1. Mo self-diffusion along the Σ17 (530)[001] symmetric tilt grain boundary in bcc Mo: DFT (r2SCAN) (remark: this method missed its lab check; may depend on the cell's width) activation energy in the easiest direction minus the bulk's -2.14 eV
2. diffusion of tellurium atoms along the Σ9 coincidence-site-lattice symmetric tilt boundary (221)[1-10] in fcc silver: DFT (PBEsol) (remark: the same calculation in r2SCAN missed its lab check; may depend on the cell's width) activation energy in the easiest direction minus the bulk's -0.78 eV, activation energy in the easiest direction minus the bulk's, plus the segregation energy -1.13 eV
3. Ru self-diffusion along the Σ7 (21-30)[0001] symmetric tilt grain boundary in hcp Ru: RPBE (remark: the same calculation in r2SCAN missed its lab check; may depend on the cell's width) activation energy in the easiest direction minus the bulk's -2.92 eV
4. Al self-diffusion along the Σ11 (332)[1-10] symmetric tilt grain boundary in fcc Al: DFT (PBEsol) (remark: the same calculation in r2SCAN missed its lab check; may depend on the cell's width) activation energy in the easiest direction minus the bulk's -0.58 eV